DFT results

* Rh2MoMg (space group P4/mmm, #123): GAM mean density of states in a window of roughly ±0.4 eV centred on EF 0.728 states/eV per atom
* CoRh2IrZr4 (space group Pm, #6): r2SCAN unit-cell parameter a 5.268 angstrom, cell length b 4.414 angstrom, cell length c 6.084 angstrom, crystallographic density Dx 9.648 g/cm^3, average distance from each atom to its closest neighbor 2.600 angstrom, mean nearest-neighbour (NN) distance of rhodium for a coordination number of 11 2.869 angstrom
* ZnCu2SiS3Te(010) surface (space group Cm, #8), 3.8 Å film: LDA calculated minimum direct band gap 1.739 eV
* Sn2HfS4Se2 (space group C2/m, #12): PET-OMat-S+D3(BJ) (machine-learned potential) compression modulus 38 GPa
* GaHgZnNaO4 (space group I-4, #82): r2SCAN formation energy from the elements -1.5 eV per atom
* Al4P2BiAs (space group I-4, #82): PBEsol electron band mass 0.25 m₀
* Mo2VCsO8(10-10) surface (space group P-3m1, #164), 4.9 Å film: PBEsol+SOC E_vac − E_CBM 4.8 eV
* NiBaSi(001) surface (space group Cmce, #64), 11.3 Å film: PBEsol mean density of states in a window of roughly ±0.2 eV centred on EF 0.890 states/eV per atom
* WNb4Si3 (space group I4/mcm, #140): r2SCAN+SOC (remark: doubtful: it includes the strain energy of another functional's geometry) formation energy from the elements -0.6 eV per atom
* La6RhZn2 (space group P-62m), neutral Zn vacancy, 27-atom cell: PBEsol mean density of states in a window of roughly ±0.4 eV centred on EF 1.223 states/eV per atom
* Zn2PdCaGe (space group Imm2, #44): r2SCAN formation energy from the elements -0.5 eV per atom
* Cu2SiTe3 (space group Cm, #8): PBEsol mean density of states in a window of roughly ±0.4 eV centred on EF 0.184 states/eV per atom, VRH shear modulus G 25.94 GPa, Hill-averaged Young's modulus 68.27 GPa, VRH Poisson's ratio 0.316, polycrystalline longitudinal sound velocity 4.056 km/s, vt (polycrystal) 2.104 km/s
* RhMoTaTi (space group F-43m, #216): HSE06 mean density of states in a window of roughly ±0.2 eV centred on EF 0.262 states/eV per atom, mean Fermi speed 4.871 10⁵ m/s
* RhCu2Se4 (space group P2/m, #10): r2SCAN mean density of states in a window of roughly ±0.2 eV centred on EF 0.457 states/eV per atom
* LaPtBi (lanthanum platinum bismuthide) (space group P63mc, #186), neutral Pt vacancy defect (v_Pt), 54-atom cell, from the pure elements: SG4 (remark: doubtful: it includes the strain energy of another functional's geometry) formation energy 1.1 eV
* RuB2 (space group Pmmn), Si substituting for Ru, 12.5% Si: r2SCAN mean density of states in a window of roughly ±0.4 eV centred on EF 0.242 states/eV per atom
* ordered GaP0.5As0.5(010) surface (space group P21/m, #11), 13.7 Å film: HSE12 E_vac − E_CBM 4.1 eV
* MoTa2ZrS8 (space group Pmm2, #25): vdW-DF-C09 (remark: doubtful: it includes the strain energy of another functional's geometry) formation energy from the elements -1.4 eV per atom
* ScY5SiSe3S2 (space group Cm, #8): r2SCAN mean density of states in a window of roughly ±0.4 eV centred on EF 0.380 states/eV per atom
* L12 Pd3V(111) surface, 11.1 Å film: PBEsol surface energy 1.9 J/m2
* AgCaSr(100) surface (space group I4mm, #107), 9.5 Å film: PBEsol work function φ 3.1 eV
* Pt4SrSb4P2 (space group Cc, #9): PET-OMat-S (machine-learned potential) formation energy from the elements -0.6 eV per atom
* V2Pt3Se5Te5 (space group P1): r2SCAN+rVV10 mean density of states in a window of roughly ±0.4 eV centred on EF 0.383 states/eV per atom, spin polarisation in the vicinity of the Fermi level 44.24 %, maximum local spin moment 1.500 μ_B
* Ru5Mo3(11-20) surface (space group P-6m2, #187), 4.1 Å film: HSE06 work function φ 4.0 eV